{"formula": "vacuum-separated HfO2 (001) slab containing 6 cation planes and constructed from the tetragonal structure (space group P42/nmc)", "case": "Miller indices refer to a 3.6 × 3.6 × 5.2 Å cell, 1 O per 25 Å² cell on each surface replaced by 2 Cl each", "xc": "PBEsol on r2SCAN+rVV10 geometries", "remark": "not checked against measurements; the bare film is only metastable; it may have no barrier to the lower form; only metastable", "E(products) − E(reactants) per O replaced by 2 Cl when the clean slab reacts with HCl and liberates H2O [eV]": -0.248}